GaBaLi3Te4 (space group P-43m), point defect Te_Li^{×}, 36-site supercell by PBE+D3 => total magnetization of the cell 1 μB, largest single-site spin moment (m_max) 0.257 μB
wurtzite AlN, point defect C_N, with 4.17% carbon by PBE+D3 => total magnetization of the cell 1 μB, largest single-site spin moment (m_max) 0.524 μB
Cr2CdS4 (space group I4_1/amd), point defect Cu_Cd, 1 out of 4 by BLYP => total magnetization of the cell 23 μB, largest single-site spin moment (m_max) 2.755 μB
SnSiO4 (space group I41/amd), neutral Si vacancy, 36-atom cell by r²SCAN => total magnetization of the cell 4 μB, largest single-site spin moment (m_max) 0.754 μB
GeSiN2O (space group P2_1), point defect Ga_Si, 1 out of 6 by PBEsol => total magnetization of the cell 1 μB, largest single-site spin moment (m_max) 0.138 μB
AlInCu2O4 (space group C2/m), point defect Pd_Cu, with 12.5% palladium by PBEsol+U => total magnetization of the cell 1 μB, largest single-site spin moment (m_max) 0.412 μB
MoWS2Se2 (space group P-6m2), point defect As_S, ε_biaxial = +1.5%, strain plane (0001) in the ordered-cell basis, As doping level 25% by MS2 (remark: doubtful) => total magnetization of the cell 0.147 μB, largest single-site spin moment (m_max) 0.096 μB
MgNaBO3 (space group C2/c), point defect Ge_B, 1 out of 6 by PBE+D3 => total magnetization of the cell 1 μB, largest single-site spin moment (m_max) 0.670 μB
CaSrF4 (space group R-3m), point defect In_Ca, biaxially strained by -1.5% in the (0001) plane ({111} in cubic notation), substituted fraction 1/4 by PBEsol => total magnetization of the cell 1 μB, largest single-site spin moment (m_max) 0.276 μB
WMoTe4 (space group P-6m2), Sc substituting for Mo, 1 in 4 by rev-vdW-DF2 (remark: doubtful: the moment doesn't fit the electron count, so bands are partly filled on this k-mesh) => total magnetization of the cell 0.558 μB, largest single-site spin moment (m_max) 0.108 μB
LiO4Br, point defect S_Br in a sheet, 1 out of 4 by PBEsol => total magnetization of the cell 1 μB, largest single-site spin moment (m_max) 0.203 μB
Ta2O5 (space group Cmmm), point defect N_O (site 1 of 3), with 10% nitrogen by WC => total magnetization of the cell 1 μB, largest single-site spin moment (m_max) 0.578 μB
WHfLi2O6 (space group R3), point defect Pb_Li (3-fold site), 1 out of 8 by PW91 (remark: doubtful) => total magnetization of the cell 0.152 μB, largest single-site spin moment (m_max) 0.035 μB
orthorhombic NiLi2O2, point defect Va_Li^{×}, 45-site supercell by r²SCAN => total magnetization of the cell 1 μB, largest single-site spin moment (m_max) 0.104 μB
Sc3Al2N5 (space group C2/m), neutral Sc vacancy (site 2 of 2), 30-atom cell by r²SCAN (remark: doubtful: the moment doesn't fit the electron count, so bands are partly filled on this k-mesh) => total magnetization of the cell 1.586 μB, largest single-site spin moment (m_max) 0.466 μB
MgZnO2 (space group P3m1), Mn substituting for Zn, 1 in 9 by PBEsol => total magnetization of the cell 5.001 μB, largest single-site spin moment (m_max) 4.305 μB
LiInO2 (space group P4/nmm), Mn substituting for Li, under +1.5% of biaxial strain in the (001) plane (on the ordered crystal's own axes), 12.5% Mn by LDA+U (remark: doubtful: the moment doesn't fit the electron count, so bands are partly filled on this k-mesh) => total magnetization of the cell 4.889 μB, largest single-site spin moment (m_max) 4.303 μB
BiSbSeTe2, Zn substituting for Sb in a sheet, 25% Zn by PBEsol (remark: doubtful: the moment doesn't fit the electron count, so bands are partly filled on this k-mesh) => total magnetization of the cell 0.699 μB, largest single-site spin moment (m_max) 0.046 μB
AlSb (space group P3m1), point defect Sn_Al, 1 out of 18 by LDA (remark: doubtful) => total magnetization of the cell 0.000 μB, largest single-site spin moment (m_max) 0.000 μB
Al3P2As (space group P3m1), neutral Cu interstitial, 24-atom cell by PBE (remark: doubtful) => total magnetization of the cell 0.202 μB, largest single-site spin moment (m_max) 0.015 μB
CdAl2Te4 (space group I41/amd), Ga substituting for Cd, 1 in 4 by LDA (remark: doubtful) => total magnetization of the cell 0.000 μB, largest single-site spin moment (m_max) 0.000 μB
In2ZnSe4 (space group I-4), point defect Va_Zn^{×}, 35-atom simulation cell, -1% equibiaxial strain parallel to (001) by HSE06 (remark: doubtful) => total magnetization of the cell 2 μB, largest single-site spin moment (m_max) 0.215 μB
VNb2N3 (space group Pmn2_1), point defect Va_Nb^{×} (site 1 of 2), 24-site supercell by PBE (remark: doubtful: the moment doesn't fit the electron count, so bands are partly filled on this k-mesh) => total magnetization of the cell 1.208 μB, largest single-site spin moment (m_max) 0.527 μB
H4SnN2F2 (space group C2/m), neutral F vacancy, 36-atom cell by vdW-DF (remark: doubtful: the moment doesn't fit the electron count, so bands are partly filled on this k-mesh) => total magnetization of the cell 0.876 μB, largest single-site spin moment (m_max) 0.370 μB
Al6C3N2 (space group R-3m), point defect Va_C^{×} (4-fold site), 33-site supercell by LDA (remark: doubtful) => total magnetization of the cell 0.000 μB
AlYO3 (space group R32), point defect N_O (next to 2 Al and 2 Y), with 16.7% nitrogen by TASK => total magnetization of the cell 1 μB, largest single-site spin moment (m_max) 0.303 μB
BiSbTe3, point defect Si_Sb in a sheet, with 14.3% silicon and +0.8% equibiaxial strain in the sheet plane by PBE (remark: doubtful) => total magnetization of the cell 0.973 μB
Cs3La3Si2I4 (space group Cc), neutral I vacancy (site 2 of 4), 24-atom cell by PBE => total magnetization of the cell 1 μB, largest single-site spin moment (m_max) 0.087 μB
ZrHf3S8 (space group P-3m1), point defect Va_S^{×} (site 2 of 4), 36-site supercell by PBE (remark: doubtful: the moment doesn't fit the electron count, so bands are partly filled on this k-mesh) => total magnetization of the cell 1.504 μB, largest single-site spin moment (m_max) 0.484 μB
GeSiO4 (space group C2), N substituting for O (site 2 of 5), 6.25% N by PBE+D3 => total magnetization of the cell 1 μB, largest single-site spin moment (m_max) 0.686 μB
InAlS3 (space group R3c), P substituting for S, 1 in 18 by PBE (remark: doubtful: the moment doesn't fit the electron count, so bands are partly filled on this k-mesh) => total magnetization of the cell 0.875 μB, largest single-site spin moment (m_max) 0.194 μB
NaOH, point defect P_O in a sheet, with 25% phosphorus by PBEsol => total magnetization of the cell 1 μB, largest single-site spin moment (m_max) 0.311 μB